Simulation summary

1. low-density amorphous InGaZnO$_4$ (4.75 g/cm³), O atom (bonded to 1 Ga and 2 Zn at 1.81 to 1.91 Å), defect-free, quenched sample 1: LAK on r2SCAN geometries (remark: such values missed their lab check; a learned potential made the glass) quadrupole coupling C_Q of ¹⁷O 5.08 MHz